{"formula": "H_i near the a-HfO2/a-Al2O3 interface", "case": "1.9 Å inside a-Al2O3 from interface 1, coordinated by 1 O (q = +1) or 2 Al (q = -1), E_F = E_V of a-HfO2, H2 molecule reference", "xc": "HISS", "remark": "one site in one model; not converged with the cell's size; not checked against measurements", "E_f (q = -1) [eV]": 4.89}
{"formula": "TiI adsorbed on Al-terminated γ-TiAl(110) precovered with 17.5 Al per nm²", "case": "1.37 nm² cell", "xc": "rev-vdW-DF2", "remark": "this method missed its lab check on clean surfaces", "formation energy E_f with respect to solid titanium and gaseous HI and H2 [eV]": -1.60, "change in E_ads with respect to the pristine surface (positive = less strongly bound) [eV]": 0.12}
{"formula": "CH3O on PF3-precovered Ir(111) (2.9 PF3/nm²)", "case": "1.03 nm² surface supercell", "xc": "r2SCAN+rVV10//rev-vdW-DF2", "remark": "the same calculation in rev-vdW-DF2 missed its lab check on clean surfaces", "formation energy relative to CH4(g), H2O(g) and H2(g) [eV]": 1.11, "change in E_ads with respect to the pristine surface (positive = less strongly bound) [eV]": 0.02}
{"formula": "O vacancy close to the GaAs(110)/HfO2 interface", "case": "4.2 Å into the amorphous HfO2 from interface 1, the upper (110) face of GaAs against HfO2, at a site bonded to 4 Hf, Fermi level at the VBM of GaAs, against O2 molecules", "xc": "r²SCAN", "remark": "one site in one model; includes a wider rearrangement of the stack; not checked against measurements", "E_f (q = 0) [eV]": 6.53, "E_f (q = -1) [eV]": 7.63}
{"formula": "Ru(dmpd) adsorbed on Ru(10-15) precovered with 13.3 O per nm²", "case": "1.35 nm² cell, dmpd: 2,4-dimethylpentadienyl", "xc": "r2SCAN+rVV10//rev-vdW-DF2", "remark": "the same calculation in rev-vdW-DF2 missed its lab check on clean surfaces; the search may have missed a lower arrangement of the layer", "formation energy E_f with respect to solid ruthenium and gaseous CH4 and H2 [eV]": 6.40}
{"formula": "interstitial H near the interface of amorphous Al2O3 on bixbyite In2O3(001)", "case": "0.9 Å into the bixbyite In2O3 from interface 1, bonded to 1 O at charge +1, bonded to 1 Al + 1 In at charge -1, Fermi level at the VBM of bixbyite In2O3, against H2 molecules", "xc": "HSE", "remark": "one site in one model; includes a wider rearrangement of the stack; its depth differs with its charge; not checked against measurements", "E_f (q = +1) [eV]": -3.65}
{"formula": "O adatom on CO-precovered, Si-terminated Mo3Si(110) (3.0 CO per nm²)", "case": "1.35 nm² surface supercell", "xc": "r2SCAN+rVV10//rev-vdW-DF2", "remark": "the same calculation in rev-vdW-DF2 missed its lab check on clean surfaces", "ΔE_f [H2O(g)/H2(g) reference] [eV]": -0.73, "change in E_ads with respect to the pristine surface (positive = less strongly bound) [eV]": -0.13}
{"formula": "H_i near the a-HfO2/a-In2O3 interface", "case": "depth of 3.2 Å in amorphous In2O3 from interface 1, 1 O neighbor(s) in charge state +1, 1 In neighbor(s) in charge state -1, E_F = E_VBM of a-In2O3, referenced to molecular H2", "xc": "r²SCAN", "remark": "one site in one model; not converged with the cell's size; not checked against measurements", "E_f (q = -1) [eV]": 3.15}
{"formula": "Ru(CO)2 adsorbed on Al/Ru-terminated RuAl(110)", "xc": "optB88-vdW//rev-vdW-DF2", "remark": "the same calculation in rev-vdW-DF2 missed its lab check", "ΔE_f [Ru(s), CH4(g), H2O(g), H2(g) reference] [eV]": 2.55}
{"formula": "SiH3SiH2 adsorbed on Si-terminated NiSi2(111) precovered with 1.7 PF3 per nm²", "case": "1.15 nm² cell", "xc": "rev-vdW-DF2", "remark": "this method missed its lab check on clean surfaces; an adsorbed state may be short-lived", "ΔE_f [SiH4(g)/H2(g) reference] [eV]": -0.84, "change in E_ads with respect to the pristine surface (positive = less strongly bound) [eV]": -0.12}
{"formula": "single hydrogen atom at an oxygen vacancy site in amorphous In-Si-Zn oxide, cation ratio In:Si:Zn = 3:1:2", "case": "mean over sites, E_F = E_CBM, vs. ½O2 and ½H2", "xc": "HISS", "remark": "a learned potential made the glass; not checked against measurements", "E_f (q = +1) [eV]": 3.52}
{"formula": "Cl interstitial in low-density amorphous InGaZnO4 (4.75 g/cm³)", "case": "at a site where it is a chloride anion at net charge -1, Cl bound to neighboring Zn at 2.36 Å and In at 2.50 Å, electron chemical potential at the CBM, μ_Cl = ½μ(Cl2)", "xc": "r²SCAN", "remark": "a learned potential made the glass; not checked against measurements; one site in one model", "E_f (q = -1) [eV]": -2.50}